1. Mo4SSe2Te5 [Cm], neutral molybdenum vacancy (V_Mo) (site 1 of 4), 24-atom cell: r2SCAN+rVV10 avg. 1NN radial relaxation around the defect (+ outward, − inward) 0.014 Å, largest displacement of a host atom 0.605 Å
2. ZnCd2MgSe4 [P-42m], neutral magnesium vacancy (V_Mg), 32-atom cell: DFT-LDA largest local spin magnetic moment μ_spin 0.000 μ_B
3. Co3Ru3WTi [P4mm], neutral antisite titanium on the cobalt sublattice (Ti_Co) (next to 6 Co, 2 Ru, 2 Ti and 2 W), 32-atom cell: r2SCAN+rVV10 electronic DOS in a window of about ±0.4 eV centered on the Fermi energy 0.985 states/eV per atom
4. Sc4SbS2 [P21/m], B substituting for S, 1 in 8: r2SCAN meta-GGA lattice parameter a 3.801 Å, b-axis lattice constant 12.35 Å, cell parameter along the c axis 6.346 Å, average distance from the dopant site to its 6 nearest neighbors 2.388 Å, change in cell volume per atom -0.516 %
5. CaRu2P2 [I4/mmm], neutral Ca vacancy, 25-atom cell: optB88-vdW electronic DOS in a window of about ±0.4 eV centered on the Fermi energy 0.363 states/eV per atom
6. Pd3Cu2 [P4/mmm], (101) surface, 10.8 Å film: DFT (PBEsol) surface energy σ 1.92 J m-2
7. Ti2FeSi2 [C2/m]: r2SCAN meta-GGA formation energy -0.65 eV atom⁻¹
8. Ti6BP2(10-10) slab [P-62m], 11.3 Å film: HSE06 hybrid DFT workfunction 3.68 eV